DFT results

Pd2Au3Sn2 (C2/m), (010) surface, 5.2 Å film; HSE; calculated band gap 0.0 eV